DFT results

Crystal  Space group  Method  Minimum rhodium–sulfur bond distance d_min [Å]  Minimum neptunium–sulfur bond distance d_min [Å]  Minimum rubidium–sulfur bond distance d_min [Å]
Rb2Rh2NpS6  No. 12  r2SCAN  2.41  2.68  3.25